transition-state theory on r2SCAN+rVV10 run on a-SiO2 with a surface OH coverage of 4.1 per nm², reaction [CH3O3S]* + MoCl5 → Cl* + [CH3O3S]MoCl4 at a full inhibitor layer of methanesulfonic acid (bound by MeSO3H + OH* → CH3SO3* + H2O; 3.4 per nm²), 1.45 nm² cell, gas at 10 Pa (remark: not checked against measurements; a structure isn't fully relaxed; from a constrained structure, not a true saddle; one patch of a glass that a learned potential made; the slab has a lower form; with estimated vibrations) finished: Arrhenius activation energy referenced to the adsorbed state at 400 °C = 1.22 eV, log10 A (s⁻¹), reaction from the adsorbed state, 400 °C = 13.2, log10 of the rate constant from the adsorbed state in s⁻¹ at 400 °C = 4.0, common logarithm of the rate coefficient for the reverse process (per second) at 400 °C = 6.2, log10 of the probability of reaction per gas-surface collision at 400 °C = -8.2
transition-state theory on ωB97M-V//r2SCAN+rVV10 run on a-Si3N4 with 4.3 NH2/nm² and 4.3 NH/nm², reaction [C5H7O2]* + HfI4 → I* + [C5H7O2]HfI3 at a full inhibitor layer of acetylacetone (enol) (bound by Hacac + NH2* → C5H7O2* + NH3; 3.4 per nm²), less one molecule per cell,, 1.16 nm² cell, gas at 10 Pa (remark: not checked against measurements; its edge-sharing tetrahedra may be unusually reactive; one patch of a glass that a learned potential made; the slab has a lower form; with estimated vibrations) finished: Arrhenius activation energy referenced to the adsorbed state at 250 °C = 1.97 eV, log10 of the rate constant from the adsorbed state in s⁻¹ at 250 °C = -5.9, common logarithm of the rate coefficient for the reverse process (per second) at 250 °C = -3.0, E_a,des of the gaseous product at 250 °C (Arrhenius) = 0.96 eV, base-10 logarithm of the product desorption rate constant in s⁻¹ at 250 °C = 10.3, log10 of the probability of reaction per gas-surface collision at 250 °C = -7.8
transition-state theory on optB88-vdW//r2SCAN+rVV10 run on 4H-SiC(0001), with one OH on each top Si atom, reaction O-H* + HfCl4 → O-HfCl3* + HCl, 0.98 nm² cell, gas at 10 Pa (remark: r2SCAN+rVV10 missed its lab check on sticking probabilities; an unconfirmed saddle; on the hexagonally stacked one of this polytype's two terraces; with estimated vibrations) finished: Arrhenius activation energy referenced to the adsorbed state at 250 °C = 0.32 eV, log10 of the rate constant from the adsorbed state in s⁻¹ at 250 °C = 10.8, common logarithm of the rate coefficient for the reverse process (per second) at 250 °C = 5.1, log10 of the probability of reaction per gas-surface collision at 250 °C = 0.0
transition-state theory on r2SCAN+rVV10 run on Cu2O(100) with 5.6 bridging OH/nm² (model of native copper oxide), reaction O-H* + SiMe3(NMe2) → O-SiMe3* + HNMe2 (SiMe3(NMe2) = (dimethylamino)trimethylsilane), 1.43 nm² cell, gas at 10 Pa (remark: this method missed its lab check on sticking probabilities) finished: Arrhenius activation energy referenced to the adsorbed state at 250 °C = 0.81 eV, log10 A (s⁻¹), reaction from the adsorbed state, 250 °C = 11.9, log10 of the rate constant from the adsorbed state in s⁻¹ at 250 °C = 4.1, common logarithm of the rate coefficient for the reverse process (per second) at 250 °C = -3.1, log10 of the probability of reaction per gas-surface collision at 250 °C = -5.1
transition-state theory on HSE06-D3(BJ)//r2SCAN+rVV10 run on a-HfO2 with a surface OH coverage of 6.7 per nm², reaction [C5H13O2Si]* + Hf(NEtMe)4 → NEtMe* + [C5H13O2Si]Hf(NEtMe)3* (Hf(NEtMe)4 = tetrakis(ethylmethylamido)hafnium) at a full inhibitor layer of trimethoxy(propyl)silane (bound by Si(nPr)(OMe)3 + H* → SiC5H13O2* + CH4O; 2.5 per nm²), 1.19 nm² cell, gas at 10 Pa (remark: not checked against measurements; from a constrained structure, not a true saddle; one patch of a glass that a learned potential made; with estimated vibrations) finished: Arrhenius activation energy referenced to the adsorbed state at 250 °C = 2.78 eV, log10 of the rate constant from the adsorbed state in s⁻¹ at 250 °C = -17.4, log10 of the probability of reaction per gas-surface collision at 250 °C = -31.3
transition-state theory on optB88-vdW//r2SCAN+rVV10 run on bare (0001) face of ruthenium, reaction Hf(MeCp)2Me(OMe) → Hf(MeCp)2(OMe)* + Me* (Hf(MeCp)2Me(OMe) = methoxo(methyl)bis(methylcyclopentadienyl)hafnium) at a full inhibitor layer of butanethiol (bound by BuSH → C4H9S* + ½ H2; 5.7 per nm²), 1.57 nm² cell, gas at 10 Pa (remark: not checked against measurements; a surface atom is drawn up, over an unknown barrier; from a constrained structure, not a true saddle; the inhibitors move aside, over an unknown barrier; with estimated vibrations) finished: Arrhenius activation energy referenced to the adsorbed state at 250 °C = 6.34 eV, log10 of the rate constant from the adsorbed state in s⁻¹ at 250 °C = -50.7, log10 of the probability of reaction per gas-surface collision at 250 °C = -62.6
transition-state theory on rev-vdW-DF2//r2SCAN+rVV10 run on bare (110) face of molybdenum, reaction MoCp2H2 → MoH(C5H5)2* + H* (MoCp2H2 = bis(cyclopentadienyl)dihydridomolybdenum) at a full inhibitor layer of aniline (bound by aniline → C6H6N* + ½ H2; 2.6 per nm²), less one molecule per cell,, 1.54 nm² cell, gas at 10 Pa (remark: not checked against measurements; with estimated vibrations) finished: Arrhenius activation energy referenced to the adsorbed state at 250 °C = 0.36 eV, log10 of the rate constant from the adsorbed state in s⁻¹ at 250 °C = 9.7, common logarithm of the rate coefficient for the reverse process (per second) at 250 °C = 7.4, log10 of the probability of reaction per gas-surface collision at 250 °C = 0.0
transition-state theory on optB88-vdW//r2SCAN+rVV10 run on a-Al2O3 with a surface OH coverage of 7.2 per nm², reaction Mo(C6H6)2 → Mo(C6H6)* + C6H6 at a full inhibitor layer of acetic acid (bound by AcOH + OH* → C2H3O2* + H2O; 5.4 per nm²), less one molecule per cell,, 1.11 nm² cell, gas at 10 Pa (remark: not checked against measurements; a lower path may exist; an unconfirmed saddle; one patch of a glass that a learned potential made; the reference layer relaxed to a lower form; the slab has a lower form; with estimated vibrations) finished: Arrhenius activation energy referenced to the adsorbed state at 250 °C = 1.63 eV, log10 of the rate constant from the adsorbed state in s⁻¹ at 250 °C = -4.0
transition-state theory on HSE06-D3(BJ)//r2SCAN+rVV10 run on wurtzite CoO(0001) with 5.7 bridging OH per nm² (a model of cobalt's native oxide), reaction Ru(dmbd)(CO)3 → Ru(dmbd)(CO)2* + CO (Ru(dmbd)(CO)3 = tricarbonyl(2,3-dimethylbutadiene)ruthenium), 1.40 nm² cell, gas at 10 Pa (remark: r2SCAN+rVV10 missed its lab check on sticking probabilities; a lower path may exist) finished: Arrhenius activation energy referenced to the adsorbed state at 250 °C = 1.67 eV, log10 of the rate constant from the adsorbed state in s⁻¹ at 250 °C = -4.2, common logarithm of the rate coefficient for the reverse process (per second) at 250 °C = 6.7, log10 of the probability of reaction per gas-surface collision at 250 °C = -15.5
transition-state theory on r2SCAN+rVV10 run on bare TiSi2 (C54) (001), reaction HfCp2Me2 → Hf(C5H5)Me2* + C5H5* (HfCp2Me2 = bis(cyclopentadienyl)dimethylhafnium), 1.57 nm² cell, gas at 10 Pa (remark: this method missed its lab check on sticking probabilities; a lower, reacted state exists; other bonds change too; the saddle may be that of another motion; the slab has a lower form) finished: Arrhenius activation energy referenced to the adsorbed state at 250 °C = 0.31 eV, log10 A (s⁻¹), reaction from the adsorbed state, 250 °C = 10.8, log10 of the rate constant from the adsorbed state in s⁻¹ at 250 °C = 7.8, common logarithm of the rate coefficient for the reverse process (per second) at 250 °C = -0.6, log10 of the site-normalized forward reaction rate in s⁻¹ at 250 °C, treating the reaction as irreversible = 4.1
transition-state theory on optB88-vdW//r2SCAN+rVV10 run on amorphous Ta2O5 with 4.7 OH per nm², reaction [C4H9O3P]H* + Ru(EtCp)2 → [C4H9O3P]Ru(EtCp)* + EtCpH (Ru(EtCp)2 = bis(ethylcyclopentadienyl)ruthenium) at a full inhibitor layer of butylphosphonic acid (bound by BuPO3H2 + OH* → PC4H10O3* + H2O; 4.7 per nm²), less one molecule per cell,, 1.27 nm² cell, gas at 10 Pa (remark: not checked against measurements; from a constrained structure, not a true saddle; one patch of a glass that a learned potential made; the reference layer relaxed to a lower form; the slab has a lower form; with estimated vibrations) finished: Arrhenius activation energy referenced to the adsorbed state at 250 °C = 0.92 eV, log10 of the rate constant from the adsorbed state in s⁻¹ at 250 °C = 3.2, common logarithm of the rate coefficient for the reverse process (per second) at 250 °C = 12.8, log10 of the probability of reaction per gas-surface collision at 250 °C = -15.1
transition-state theory on optB88-vdW//r2SCAN+rVV10 run on bare (111) face of platinum, reaction Hf(NMe2)4 → C8H23HfN4* + H* (by C-H scission; Hf(NMe2)4 = tetrakis(dimethylamido)hafnium) at a full inhibitor layer of trimethoxy(propyl)silane (bound by Si(nPr)(OMe)3 → SiC6H15O3* + ½ H2; 1.8 per nm²), less one molecule per cell,, 1.67 nm² cell, gas at 10 Pa (remark: not checked against measurements; with estimated vibrations) finished: Arrhenius activation energy referenced to the adsorbed state at 250 °C = 0.94 eV, log10 of the rate constant from the adsorbed state in s⁻¹ at 250 °C = 4.1, common logarithm of the rate coefficient for the reverse process (per second) at 250 °C = 4.3, log10 of the probability of reaction per gas-surface collision at 250 °C = 0.0
transition-state theory on optB88-vdW//r2SCAN+rVV10 run on clean TiN (100) facet, reaction AlMe2(OiPr) → C5H12AlO* + H* (by C-H scission, on the surface's metal atoms; AlMe2(OiPr) = isopropoxodimethylaluminium), 1.16 nm² cell, gas at 10 Pa (remark: r2SCAN+rVV10 missed its lab check on sticking probabilities) finished: Arrhenius activation energy referenced to the adsorbed state at 250 °C = 1.80 eV, log10 of the rate constant from the adsorbed state in s⁻¹ at 250 °C = -4.7, common logarithm of the rate coefficient for the reverse process (per second) at 250 °C = 5.4, log10 of the probability of reaction per gas-surface collision at 250 °C = -0.5
transition-state theory on r2SCAN+rVV10 run on (3 NH2 + 1 NH3) per 4 top Al atoms on AlN(0001), reaction Ru(chd)(CO)3 → Ru(chd)(CO)2* + CO (Ru(chd)(CO)3 = tricarbonyl(1,3-cyclohexadiene)ruthenium), 1.00 nm² cell, gas at 10 Pa (remark: this method missed its lab check on sticking probabilities; the polar slab has an unscreened field) finished: Arrhenius activation energy referenced to the adsorbed state at 250 °C = 2.10 eV, log10 A (s⁻¹), reaction from the adsorbed state, 250 °C = 13.6, log10 of the rate constant from the adsorbed state in s⁻¹ at 250 °C = -6.7, common logarithm of the rate coefficient for the reverse process (per second) at 250 °C = 11.9, log10 of the probability of reaction per gas-surface collision at 250 °C = -19.4
transition-state theory on rev-vdW-DF2//r2SCAN+rVV10 run on bare (110) face of tungsten, reaction MoCl5 → MoCl4* + Cl* at a full inhibitor layer of 1-hexyne (bound by BuCCH → C6H9* + ½ H2; 5.4 per nm²), 1.48 nm² cell, gas at 10 Pa (remark: not checked against measurements; an unconfirmed saddle; the adsorbed precursor is ionized, so this holds only at about one per cell; the top may be a constrained point on the way into the layer; with estimated vibrations) finished: Arrhenius activation energy referenced to the adsorbed state at 400 °C = 1.77 eV, log10 of the rate constant from the adsorbed state in s⁻¹ at 400 °C = -1.8, log10 of the site-normalized forward reaction rate in s⁻¹ at 400 °C, treating the reaction as irreversible = -8.6
transition-state theory on rev-vdW-DF2//r2SCAN+rVV10 run on bare (111) face of copper, reaction NMe3 → C3H8N* + H* (by C-H scission; NMe3 = trimethylamine), 0.88 nm² cell, gas at 10 Pa (remark: this method missed its lab check on sticking probabilities) finished: Arrhenius activation energy referenced to the adsorbed state at 250 °C = 0.96 eV, log10 of the rate constant from the adsorbed state in s⁻¹ at 250 °C = 4.4, common logarithm of the rate coefficient for the reverse process (per second) at 250 °C = 11.2, log10 of the probability of reaction per gas-surface collision at 250 °C = -5.6
transition-state theory on rev-vdW-DF2//r2SCAN+rVV10 run on NH2/OH/NH-terminated amorphous Si2N2O (1.7, 3.4 and 3.4 groups/nm², respectively), reaction O-H* + SiCl4 → O-SiCl3* + HCl, 1.18 nm² cell, gas at 10 Pa (remark: this method missed its lab check on sticking probabilities; its edge-sharing tetrahedra may be unusually reactive; one patch of a glass that a learned potential made; the slab has a lower form; with estimated vibrations) finished: Arrhenius activation energy referenced to the adsorbed state at 250 °C = 0.48 eV, log10 of the rate constant from the adsorbed state in s⁻¹ at 250 °C = 6.5, common logarithm of the rate coefficient for the reverse process (per second) at 250 °C = 6.5, log10 of the probability of reaction per gas-surface collision at 250 °C = -6.5
transition-state theory on rev-vdW-DF2//r2SCAN+rVV10 run on bare (0001) face of cobalt, reaction Ru(tmm)(CO)3 → C7H5O3Ru* + H* (by C-H scission; Ru(tmm)(CO)3 = tricarbonyl(trimethylenemethane)ruthenium) at a full inhibitor layer of acetic acid (bound by AcOH → C2H3O2* + ½ H2; 6.8 per nm²), less one molecule per cell,, 1.47 nm² cell, gas at 10 Pa (remark: not checked against measurements; an unconfirmed saddle; the inhibitors move aside, over an unknown barrier; the top may be a constrained point on the way into the layer; with estimated vibrations) finished: Arrhenius activation energy referenced to the adsorbed state at 250 °C = 1.46 eV, log10 of the rate constant from the adsorbed state in s⁻¹ at 250 °C = -1.8, common logarithm of the rate coefficient for the reverse process (per second) at 250 °C = 10.8, log10 of the probability of reaction per gas-surface collision at 250 °C = -14.6
transition-state theory on optB88-vdW//r2SCAN+rVV10 run on a-MoO3 with 4.1 OH/nm² (Mo native oxide model), reaction O-H* + HfCl4 → O-HfCl3* + HCl at a full inhibitor layer of aniline (bound by aniline + OH* → C6H6N* + H2O; 2.7 per nm²), less one molecule per cell,, 1.46 nm² cell, gas at 10 Pa (remark: not checked against measurements; from a constrained structure, not a true saddle; one patch of a glass that a learned potential made; with estimated vibrations) finished: Arrhenius activation energy referenced to the adsorbed state at 250 °C = 0.51 eV, log10 of the rate constant from the adsorbed state in s⁻¹ at 250 °C = 8.2, log10 of the probability of reaction per gas-surface collision at 250 °C = 0.0
transition-state theory on optB88-vdW//r2SCAN+rVV10 run on clean p(2×2)-reconstructed Ge(100) surface with asymmetric dimers, reaction B2H6 → B2H5* + H*, 1.28 nm² cell, gas at 10 Pa (remark: r2SCAN+rVV10 missed its lab check on sticking probabilities; a lower path may exist; other bonds change too) finished: Arrhenius activation energy referenced to the adsorbed state at 250 °C = 0.64 eV, log10 of the rate constant from the adsorbed state in s⁻¹ at 250 °C = 6.1, common logarithm of the rate coefficient for the reverse process (per second) at 250 °C = 1.4, log10 of the site-normalized forward reaction rate in s⁻¹ at 250 °C, treating the reaction as irreversible = -1.1